## the Σ5 (430)/(100)[001] asymmetric tilt grain boundary in diamond-cubic Ge
GGA-PBEsol results
remark: not checked against measurements
grain boundary energy: 0.278 J/m²

## asymmetric 61.9° grain boundary (1 -5 5)/(-7 -1 1) (Σ17) in fluorite CoSi2
GGA-PBEsol results
remark: not checked against measurements; may depend on the cell's size
grain boundary energy: 1.04 J/m²

## Σ7 (321)[-111] symmetric tilt grain boundary in rock-salt TaC
RPBE results
remark: not checked against measurements
grain boundary energy: 2.223 J/m²

## Σ21 (111) twist grain boundary in fcc Cu
r²SCAN results
remark: this method missed its lab check
grain boundary energy: 0.409 J/m²
excess volume per area: 0.12 Å

## hcp-Ti symmetric tilt GB, GB plane (10-14), tilt axis [1-210]
GGA-PBEsol results
remark: the same calculation in r2SCAN missed its lab check; may depend on the cell's size
grain boundary energy: 0.736 J/m²

## Σ13 (31-40) twin boundary in WC-type WC
RPBE results
remark: not checked against measurements
grain boundary energy: 3.033 J/m²

## Σ31 (7-32)[11-2] symmetric tilt grain boundary in CsCl-type RhAl
GGA-PBEsol results
remark: not checked against measurements
grain boundary energy: 1.596 J/m²

## Σ19 (532)[-111] symmetric tilt grain boundary in bcc Mo
r²SCAN results
remark: this method missed its lab check
grain boundary energy: 1.785 J/m²
excess volume per area: 0.19 Å